Compound  Space group  System  Method  Remark  Result
SnAu6Pd  No. 187  -  HSE12s  -  average DOS within approximately ±0.4 eV of the Fermi level 0.251 states/eV per atom
In3ZrHf2  -  (010)-oriented film, about 13 Å thick ({110} on the underlying tetragonal axes)  hybrid DFT (HSE06)  -  calculated band-gap energy 0.00 eV
Sn3Ni12Sb  No. 123  manganese substitutional on nickel (site 2 of 5), 8.33% Mn  SOGGA  -  average DOS within approximately ±0.4 eV of the Fermi level 0.765 states/eV per atom; spin polarization around the Fermi energy -3.13 %; net spin magnetization integrated over the cell 2.633 μ_B; largest on-site spin moment 2.862 μ_B
Ge4SeTe3  Cm  neutral Ge-on-Te antisite (site 2 of 3), 32-atom cell, from the pure elements  hybrid DFT (HSE06)  doubtful: it includes the strain energy of another functional's geometry  E_f 1.46 eV
GeSSe  -  arsenic substitutional on selenium in a sheet, 8.33% As  DFT (PBEsol)  -  average DOS within approximately ±0.4 eV of the Fermi level 0.219 states/eV per atom
(1 1 0) AlPtCoMn surface  No. 216  4.2 Å film  LDA (VWN)  doubtful: it includes the strain energy of another functional's geometry  surface energy per unit area 2.31 J/m2
AlCd2LiSe4  No. 82  tin substitutional on aluminum, 1 in 5  DFT (r2SCAN)  -  net spin magnetization integrated over the cell 0.967 μ_B; largest on-site spin moment 0.163 μ_B
Mo3V8Hf  No. 156  -  DFT (r2SCAN)  -  theoretical density 8.259 g/cc; mean nearest-neighbour (NN) spacing 2.605 Å; a 5.014 Å; c lattice constant 8.069 Å; average distance between Mo and its 16 nearest neighbours 2.950 Å
ruthenium monosulfide  No. 129  -  r2SCAN+D3(BJ)  -  V/N 17.8 Å³ per atom
BaPdSi  P213  (001) surface, 13.3 Å film  DFT (PBEsol)  -  work function 3.03 eV
(0 1 0) CoLaC2 surface  No. 9  10.8 Å film  r2SCAN+rVV10  doubtful: the gap is so narrow that the bands may be crossed or inverted  calculated band-gap energy 0.10 eV
CuIr3Hf4  No. 25  zinc substitutional on copper, 1 in 4  r2SCAN+rVV10  -  average DOS within approximately ±0.4 eV of the Fermi level 0.574 states/eV per atom